Simulation summary

Formula	Space group	System	Theory	Result
AgTaS3 (silver tantalum sulfide)	#62	hydrogen interstitial (H_{i})	r2SCAN, against HSE06's band edges	defect formation energy of interstitial hydrogen in the +1 charge state for EF at the top of the valence band 0.03 eV
Mg2NiO4	Cmmm	-	r2SCAN+U	ΔHf -2.12 eV/atom
(100) intermetallic AcSn3 surface	#139	-	DFT (r2SCAN)	E_surf 0.48 J/m^2
(101) Co6H5O12 surface	#11	on: anion	DFT (r2SCAN)	H adsorption energy at an anion site -1.41 eV